DFT results

| compound | space group | system | theory | remark | result |
|---|---|---|---|---|---|
| boron nitride | F-43m, no. 216 | cobalt-on-boron substitution, charge -1, spin 3/2, about Td symmetry, nucleus: B with 4 N at 1.56 to 1.57 Å, 3.61 Å from the atom with the most spin, mean of 6 alike | HSE06 | in a test radical the isotropic part was over 25% off the all-electron value | isotropic ¹¹B hyperfine coupling a -0.09 MHz; axial ¹¹B hyperfine coupling b (A∥ = a + 2b) 0.52 MHz |
| amorphous indium zinc oxide with an atomic In:Zn ratio of 5:1 | - | O atom (neighbours In at 2.04 Å (which has 5 O), In at 2.07 Å (6 O), In at 2.11 Å (5 O)), defect-free, quenched sample 5, rearranged to a lower-energy structure, broadened by 1 eV, energy axis aligned to the experimental ZnO peak | r²SCAN with a full core hole | not checked against measurements; a learned potential made the glass | peak cross-section of the O K-edge absorption (1st of 4 peaks) 0.80 Mb; peak cross-section of the O K-edge absorption (2nd of 4 peaks) 0.62 Mb; peak cross-section of the O K-edge absorption (3rd of 4 peaks) 0.59 Mb; peak cross-section of the O K-edge absorption (4th of 4 peaks) 0.56 Mb |
| bare siloxane-reconstructed α-quartz SiO2(0001) | - | etch step (*O)3SiF + HCl(g) → (*O)2SiClF + *OH (HCl breaking the Si-O back bond; once the site has reacted with 1 HF), 1.44 nm² surface cell | RPBE//r²SCAN+rVV10 | not checked against measurements | adsorption energy before reaction (negative if bound) 0.05 eV; reaction energy (from the separated reactants to the product) 1.08 eV; reaction energy (from the separated reactants to the product, at the best site found) 0.50 eV |
| amorphous gallium zinc oxide with an atomic Ga:Zn ratio of 5:1 | - | Ga atom (neighbours O at 1.84, 1.84 and 1.87 Å; H at 1.60 Å; nearest metal Zn at 2.97 Å; 1.6 Å from the defect) at an O vacancy holding one H (charge +1; as H on metal; the missing O was bonded to 3 Ga; nearest metals Ga at 1.9 Å, Ga at 2.0 Å, Ga at 2.3 Å, Ga at 3.4 Å and Ga at 3.4 Å) | LAK on r²SCAN geometries | such values missed their lab check; a learned potential made the glass | quadrupole coupling C_Q of ⁷¹Ga 22.3 MHz; field-gradient asymmetry η 0.57 |
| amorphous In-Ga-Zn oxide (In:Ga:Zn = 2:3:1) | - | O atom (bonded to 1 In and 2 Ga; 3.02 Å from the defect) at an O vacancy holding two H (charge +2; as one H on metal and a hydroxyl; the missing O was bonded to 1 In and 2 Ga; nearest metals Ga at 1.8 Å, In at 2.2 Å, Ga at 2.5 Å, Ga at 3.4 Å and Ga at 3.8 Å) | HSE06 on r²SCAN geometries | such values missed their lab check; a learned potential made the glass | quadrupole coupling C_Q of ¹⁷O 6.16 MHz |
| 2H-molybdenum(IV) sulfide | P6_3/mmc, no. 194 | vacancy on the sulfur sublattice paired with a rhenium-on-molybdenum substitution, 2H phase, at the experimental lattice parameters, q = +1 | r²SCAN | such values missed their lab check, which had only other elements | initial-state S 2p binding-energy shift from the perfect crystal (mean over 2 atoms 4.0 Å from the defect's centre, the lower in value of 2 sorts there) 0.40 eV; initial-state S 2p binding-energy shift from the perfect crystal (one atom 4.0 Å from the defect's centre, the higher in value of 2 sorts there) 0.51 eV; initial-state Mo 3d binding-energy shift from the perfect crystal (one atom 4.0 Å from the defect's centre) 0.40 eV; initial-state Mo 3d binding-energy shift from the perfect crystal (one atom 4.1 Å from the defect's centre) 0.39 eV |
| Si(100)-2×1 saturated with one OH and one H per dimer (OH groups aligned on one side of the row) | - | band of the Hf-O stretch of O bonded to Hf and Si (mixed with the motion of the slab's own bonds; Si-O stretch of O bonded to Hf and Si; one mode per cell) at the reacting site before the step O-H* + O-HfCl3* → (O)2HfCl2* + HCl (earlier: HfCl4 binds at O-H and loses Cl as HCl), cell area 1.2 nm² | r²SCAN+rVV10 | not checked against measurements | infrared intensity (per cell, field normal to the surface) 2.9 km/mol |
| rupture of the Si–O linkage of Si(OH)3–OSi(CH3)3 by aqueous HF accompanied by H3O⁺, as a cluster model of a silylated oxide or low-k film | - | 3 additional explicit water molecules, 1 M preassociated etchant, associative pathway | PBE0-D3(BJ)/SMD//B3LYP-D4 | this method missed its lab check | Gibbs energy barrier at 25 °C (largest rise from the reactants or any minimum reached first) 66.5 kJ/mol; log10 of the Eyring rate per bond in s⁻¹ (25 °C, 1 mol/L of preassociated etchant) 1.2 |
| the gas-phase reaction Ru(dmpd)2 + SiH(NH2)3 → RuH(dmpd) + Si(NH2)3(CH(C(CH2)(CH3))2) | - | second reactant: a molecular model of a hydride on nitride; surface modeled: silicon nitride; dmpd: 2,4-dimethylpentadienyl | transition-state theory with Eckart tunneling on ωB97M-V//ωB97X-D3(BJ) | not checked against measurements; another of the model's groups binds in the highest saddle, which may lie too low | log10 of the reaction probability per collision (100 °C, high-pressure limit) -30.2; log10 of the reaction probability per collision (200 °C, high-pressure limit) -23.8; log10 of the reaction probability per collision (300 °C, high-pressure limit) -20.7; log10 of the reaction probability per collision (400 °C, high-pressure limit) -18.5 |
| Al2O3/GaN(0001) stack | - | N vacancy with added 2 F (charge +1; 1.1 Å into the GaN from the interface at the Ga face (0001) of GaN; nearest its centre are F at 0.9 Å, F at 1.4 Å and Ga at 1.9 Å) in a stack | PBEsol on HSE06 geometries | atoms' shifts narrowly missed their lab check; one small model of the interface; the glass has partly ordered; includes a wider rearrangement of the stack | initial-state O 1s binding-energy shift caused by the defect (one atom 3.4 Å from the defect's centre) -0.35 eV; initial-state N 1s binding-energy shift caused by the defect (one atom 3.5 Å from the defect's centre) 0.45 eV; initial-state N 1s binding-energy shift caused by the defect (one atom 3.6 Å from the defect's centre) 0.33 eV; initial-state Al 2p binding-energy shift caused by the defect (one atom 3.7 Å from the defect's centre) 0.11 eV; initial-state N 1s binding-energy shift caused by the defect (one atom 3.8 Å from the defect's centre) 0.32 eV; initial-state O 1s binding-energy shift caused by the defect (one atom 3.9 Å from the defect's centre) 0.07 eV |
| an extra B atom in amorphous TaN | - | in one cell, at the most stable site, with nearby atoms Ta 2.20, Ta 2.28, Ta 2.28, Ta 2.32, Ta 2.36, Ta 2.41 Å away | r²SCAN | a most stable site has a host atom moved to another place, and a lower one may have been missed; a learned potential made the glass | vibrational frequency of B in the fixed host (lowest of three modes) 524 cm⁻¹; vibrational frequency of B in the fixed host (middle of three modes) 615 cm⁻¹; vibrational frequency of B in the fixed host (highest of three modes) 711 cm⁻¹ |
| a single F adatom on Mg(0001) | - | - | transition-state theory on RPBE with r²SCAN+rVV10's prefactor | the same calculation in r2SCAN+rVV10 missed its lab check on barriers; only a scale, as the barrier is under 3 kT | rate per path of hopping in the easiest direction (400 °C) 2e+11 s⁻¹ |